Calculated properties

According to r2SCAN+rVV10, one triplet O2 molecule in amorphous phase of Al3O3N (remark: not checked against measurements; a learned potential made the glass; the search can miss sites where the gas takes an electron or reacts; in some cells the gas is partly an ion, which semilocal DFT favours, or another electronic state may be lower, or some of the gas's spin passes to the glass) has a solution energy E_sol at the lowest-energy site (gas-phase reference, negative = bound, median over 5 simulation cells) of 1.09 eV and a ZPE-corrected solution energy at the most stable site (relative to the free gas, negative if bound, median of 5 cells) of 1.15 eV. At the RPBE on r2SCAN geometries level, Be interstitial in a-W4N (relaxed from the largest voids, mean over sites) (remark: the same calculation in r2SCAN missed its lab check; a learned potential made the glass; the glass settled further at some sites; single hops understate the barrier to diffusion) shows a lowest single-hop migration barrier of 1.07 eV and an E_sol at the saddle point of the easiest hop, referenced to bulk Be of 0.78 eV. At the rev-vdW-DF2 level, the reaction CH3CH2I* → CH2CH2I* + H* on Ru(0001) precovered with 1.9 (MeCp) per nm² (1.59 nm² cell) (remark: this method missed its lab check on clean surfaces' barriers; an adsorbed state may be short-lived; the saddle is mainly another motion than the bond's breaking; further bonds break past the saddle; the top lies below the separated reactants or products) shows an Ea,rev (from separately adsorbed products) of -0.01 eV. According to harmonic transition-state theory on optB88-vdW//rev-vdW-DF2, the reaction SiH2SiH2* → 2 SiH2* on Ni-terminated δ-Ni2Si(100) (axes b < a < c) precovered with 13.4 Si per nm² (1.05 nm² cell) (remark: the same calculation in rev-vdW-DF2 missed its lab check on clean surfaces' barriers; the surface itself rearranges; the barrier may be too high, as the path starts above the reactants' lowest state; the saddle has no imaginary mode on a rigid slab) has a log10(k1/s⁻¹), forward step, T = 200 °C of 1.9, a log10(k1/s⁻¹), forward step, T = 300 °C of 3.7 and a log10(k1/s⁻¹), forward step, T = 400 °C of 5.0. According to HSE06, a Mg_i center in GaAlSb2 (gallium aluminum antimonide) (P-4m2) (an ordered alloy) (remark: a lower state may be missing; the guest may have taken a host atom's site; spin-orbit coupling matters here, and is left out; this method missed its lab check) has a (2+/0) charge transition level above the VBM of 0.50 eV and a (2+/0) charge transition level below the CBM of 0.60 eV. At the r2SCAN level, an O atom (bonded to 1 In, 1 Ga and 2 Zn; 2.58 Å from the defect) at interstitial H (charge -1; as H on metal; nearest metals Ga at 1.7 Å, Zn at 1.9 Å, Zn at 2.6 Å, Ga at 3.1 Å and Ga at 3.3 Å) in amorphous multicomponent oxide with In, Ga and Zn cations in a mole ratio of 1:4:1 (remark: such values missed their lab check; a learned potential made the glass; usually not the lowest form at this charge; the sign means little, as η is near 1) shows a nuclear quadrupole coupling constant C_Q of ¹⁷O of -3.11 MHz and an asymmetry ηQ of the quadrupole coupling tensor of 0.97. According to HSE06, a Ga vacancy near the interface of SiO2 on the polar faces of GaN (5.9 Å into the GaN from interface 1, the Ga face, (0001), of GaN against SiO2, at a site bonded to 4 N) (remark: one site in one model; the defect moves or rebonds away from this site; this method missed its lab check) has a trap energy ET − EV for the +2/0 transition, with respect to the GaN valence band of 0.87 eV, a CTL (+2/0) depth below the GaN CBM of 2.34 eV, a (+2/0) charge transition level above the VBM of amorphous SiO2 of 1.88 eV and a conduction band minimum of amorphous SiO2 minus the (+2/0) charge transition level of 5.59 eV. At the rev-vdW-DF2 on r2SCAN+rVV10 geometries level, the reaction La-O + HCl → La-Cl + H-O of one molecule with one La-O bond in amorphous phase of La2Si2O7 (at one 2.41 Å bond picked for a low transition state, with the attacked La bonded to 7 O, and the leaving O to 1 Si and 2 La at angles of 97° and 121° to the bond) (remark: the same calculation in r2SCAN+rVV10 missed its lab check on reaction energies; a learned potential made the glass; other bonds change too; the search is unsure in glasses with a metal; the molecule falls apart with no barrier; the attacked bond doesn't fully break) shows a reaction energy relative to the gas-phase molecule and the pristine glass (negative = exothermic) of -1.25 eV. At the r2SCAN level, a Zn atom (bonded to 4 O at 1.96 to 2.02 Å) in amorphous Ga-Zn-O with Ga:Zn = 1:5 (defect-free, quenched sample 4) (remark: such values missed their lab check; a learned potential made the glass; the sign means little, as η is near 1) shows a zinc-67 quadrupolar coupling C_Q of 5.8 MHz and an asymmetry ηQ of the quadrupole coupling tensor of 0.95. According to PBEsol, Mn diffusion along the Σ11 symmetric tilt grain boundary of fcc Cu with boundary plane (332) and tilt axis [1-10] (remark: the same calculation in r2SCAN missed its lab check; may depend on the cell's width) has a change in diffusion activation energy from bulk to boundary (direction of lowest activation energy) of -0.68 eV and a ΔQ + E_seg for the direction of lowest activation energy, with ΔQ = Qgb − Q_bulk of -0.83 eV. At the r2SCAN level, a Zr_Al-B_Al pair in wurtzite AlN (P63mc) (in its lowest form at each charge) (remark: not checked against measurements) shows a relaxation volume of the defect with charge 0 of -0.7 Å3, a biaxial strain coefficient of the formation energy, (001) plane, tensile strain positive, charge state q = 0 of -68 meV/%, a minimum ∂E_form/∂ε over orientations, uniaxial tension along [100] with lateral relaxation, charge state 0 of -56 meV/% and a strain derivative of the defect formation energy for uniaxial stress along [100] (tensile strain positive), charge state 0, maximum over defect orientations of -8 meV/%. According to RPBE//rev-vdW-DF2, the reaction AlH3(N(CH3)3)* → AlH2(N(CH3)3)* + H* on Al-terminated Al3Ti(110) precovered with 6.4 I per nm² (1.4 nm² cell) (remark: the layer has a lower arrangement that the search missed; it binds differently on the clean surface) has a coverage-induced shift of the transition-state energy from its clean-surface value, both relative to the gas phase of 0.83 eV. At the PBEsol on rescaled r2SCAN geometries level, a free-standing (100) nanofilm (thickness 1.28 nm) of NiSi (nickel silicide) (Pnma) (20 atomic layers, both faces Si-terminated and cut 0.87 Å above the next Ni layer, with 5.4 O atoms/nm² adsorbed in an ordered layer on the top face, 300 K, current along [010]) (remark: not checked against measurements) shows a G_ball/W (ΔEF = -0.2 eV) of 9.26 G₀/nm, a G_ball/W (ΔEF = -0.1 eV) of 9.05 G₀/nm, a G_ball/W (ΔEF = +0.1 eV) of 7.93 G₀/nm and a G_ball/W (ΔEF = +0.2 eV) of 8.65 G₀/nm. According to r2SCAN, a Ga atom (bonded to 4 O; 2.41 Å from the defect) at interstitial H (charge +1; as a hydroxyl; nearest metals Ga at 2.4 Å, Zn at 2.4 Å, Ga at 3.0 Å, Zn at 3.1 Å and Zn at 3.5 Å) in amorphous Ga-Zn-O with Ga:Zn = 1:1 (remark: such values missed their lab check; a learned potential made the glass; the sign means little, as η is near 1) has a ⁷¹Ga QCC (C_Q) of 16.4 MHz and an asymmetry ηQ of the quadrupole coupling tensor of 0.91. At the BEEF-vdW on rev-vdW-DF2 geometries level, an ordered monolayer of the amine C18H39N (R-NH2 → RNH2*, R = octadecyl) on bare β-Ga2O3(010) (2.91 molecules per nm², 2 per cell) (remark: not checked against measurements; the uncoated surface has a lower, rebuilt form; includes a rearrangement of the surface) shows an average reaction energy per adsorbate (uncoated surface and gas as reference, negative = favourable) of -2.62 eV. According to r2SCAN+rVV10, an S atom (bonded to H and C, and to Zr of the surface; donating an H bond to O) of intact adsorbed BuSH on hydroxylated m-ZrO2(-111) at a bridging OH coverage of 4.5 nm⁻² (coverage 0.75 per nm²) (remark: at best metastable, as a reacted form is lower; a bond of the surface opens) has a d(S–H) of 1.40 Å, a d(S–C) of 1.83 Å, a S–Zr(surf) bond length of 2.83 Å, a H···O distance of the donated hydrogen bond of 1.67 Å and a height above the topmost non-hydrogen atom of the adsorbate-free surface of 1.5 Å. At the HSE06 on r2SCAN+rVV10 geometries level, 4-layer GaSe with AbbA BccB CaaC BccB stacking (sites lettered from the bottom, anions in capitals) (remark: not checked against measurements) shows a computed electronic band gap of 2.12 eV. At the r2SCAN level, V on W's site in W (Pm-3n) (the lowest of the inequivalent sites) (remark: not checked against measurements) shows a solution energy of V relative to bulk V of -0.26 eV. According to LAK on r2SCAN geometries, an O atom (bonded to 2 In and 2 Zn; 3.64 Å from the defect) at interstitial H (charge -1; as a hydroxyl; nearest metals Zn at 2.4 Å, In at 2.6 Å, In at 2.7 Å, Ga at 2.9 Å and Zn at 2.9 Å) in amorphous multicomponent oxide with In, Ga and Zn cations in a mole ratio of 1:1:2 (remark: such values missed their lab check; a learned potential made the glass; it may ionize in a larger cell; metals trap two of the electrons, and in HSE06 such forms are almost never as stable as charge +1; includes a lasting rearrangement of the glass; the sign means little, as η is near 1) has a nuclear quadrupole coupling constant C_Q of ¹⁷O of -1.38 MHz. At the r2SCAN on r2SCAN+rVV10 geometries level, 2H-MoTe2 (P63/mmc) with Br on 6.25% of the Te sites (1.6×10²¹ cm⁻³) (bulk layered crystal, periodic array of neutral dopants, at the undoped r2SCAN+rVV10 lattice, site symmetry m, no spin-orbit coupling) (remark: not checked against measurements; another form is close in energy, and other methods may prefer it; its carriers are neither clearly free nor bound) shows an EV(doped) − EV(undoped) with the host cores aligned of -0.059 eV, a Bloch character retained by the valence band edge of 95 %, a VBM weight on Br of 0.5 % and a VB edge exchange splitting (minority spin minus majority spin) of 0.077 eV. At the r2SCAN+rVV10 level, the etch step H2O2(g) → H2O (near the surface, with no covalent bond to it) + O (on the site's neighbour Si and a further Si), with the surface's Si-Si parted (the first reaction of H2O2 near the C-Si back bond of (*Si)2(*SiH)CH; C in place of the reacting Si atom) on Si(100)-(2×1):H with one H per dimer atom (1.18 nm² cell) shows a TS bond distance of the O–O bond cleaved in the reaction of 1.66 Å and a lower bound on the magnitude of the TS imaginary frequency of 367 cm-1. At the G₀W₀@r2SCAN + r2SCAN relaxation energies level, a Sb_Al center in GaAl3P4 (gallium aluminum phosphide) (P-43m) (an ordered alloy) (remark: not converged with the cell's size; not checked against measurements) shows a (2+/+) charge transition level above the VBM of 1.35 eV and a (+/0) charge transition level above the VBM of 1.81 eV. At the LDA level, wurtzite-phase ZnO in which sulfur occupies 4.17% of the anion positions (stress-free, Zn48O46S2 cell, lowest unconstrained path found for polarization reversal in 48 formula units) (remark: not checked against measurements) shows a polarization reversal barrier of 63.8 meV per formula unit. According to ωB97M-V/C-PCM//B3LYP-D4, the wet-chemical oxidation of silicon by an aqueous HCl/H2O2 mixture as modeled at the Si-Si bond of the SiHF2-SiH3 cluster (3 further explicit waters, etchant at 1 mol/L, its parts already together, an alternative to the lowest path found, one-step oxidation) (remark: this method missed its lab check) has a Gibbs energy of activation at 25 °C taken as the largest increase from the reactants or any preceding minimum of 90.8 kJ mol⁻¹.